According to TASK on r2SCAN geometries, BN in the cubic F-43m structure with 1.56% of the N atoms replaced by Si (1.3×10²¹ cm⁻³) (ordered doping, neutral 3m-symmetry centers, lattice parameters constrained to undoped r2SCAN values, excluding spin-orbit coupling) (remark: not checked against measurements; another form is close in energy, and other methods may prefer it) has a computed centroid of the second-lowest majority-spin impurity band in the band gap, measured from the valence band maximum of 1.69 eV, a computed lower edge of the second-lowest majority-spin in-gap impurity band relative to the valence band maximum of 1.55 eV, a computed top of the second-lowest majority-spin impurity band in the band gap, measured from the valence-band maximum of 1.88 eV, a filling of the second-lowest majority-spin impurity band in the gap of 100 %, a localisation on Si of the next-to-lowest majority-spin impurity band in the gap of 26 % and a percentage of the second-lowest-energy majority-spin dopant-induced gap band residing on atoms next to silicon of 29 %.
According to LAK on r2SCAN geometries, Mn-doped ZnO (P63mc, 6.25% of Zn sites substituted, 2.6×10²¹ cm⁻³) (periodic dopants in the neutral charge state, lattice vectors of the r2SCAN-relaxed undoped host, spin-orbit effects omitted) (remark: not checked against measurements; the valence band edge is ill-defined) has a computed centroid of the second-lowest majority-spin impurity band in the band gap, measured from the valence band maximum of 0.87 eV, a computed lower edge of the second-lowest majority-spin in-gap impurity band relative to the valence band maximum of 0.58 eV, a computed top of the second-lowest majority-spin impurity band in the band gap, measured from the valence-band maximum of 1.12 eV, a filling of the second-lowest majority-spin impurity band in the gap of 100 %, a localisation on Mn of the next-to-lowest majority-spin impurity band in the gap of 68 % and a percentage of the second-lowest-energy majority-spin dopant-induced gap band residing on atoms next to manganese of 23 %.